Computed values

monoclinic LaTaO4 (P21/c), (001) surface, 3.8 Å film
functional: DFT (PBE)
E_vac − E_VBM: 5.84 eV

monoclinic ordered In0.5Ga0.25Al0.25As (#8), (010) face, thickness t = 4.2 Å
functional: DFT (PBE)
E_vac − E_VBM: 5.13 eV

KI (Fm-3m), (001) surface, 10.5 Å film
functional: DFT-LDA
E_vac − E_VBM: 5.89 eV
measured: KI (Fm-3m): ionisation energy 7.19 eV (photoelectric threshold)

Y3C2I (P-3m1), (11-20) surface, 3.7 Å film
functional: r2SCAN meta-GGA
E_vac − E_VBM: 1.97 eV